compound & space group & theory & volumetric mass density [g/cm^3] & mean nearest-neighbor separation [Å] & cell length a [Å] & b-axis length [Å] & lattice parameter c [Å] & d_min(Ru–any atom) [Å] & measured \\
\hline
SrRuO₃ & Imma, No. 74 & PBE & 6.313 & 2.103 & 5.572 & 7.885 & 5.668 & 2.007 & SrRuO3 (orthorhombic, Pnma): density 6.484 g/cm³ \\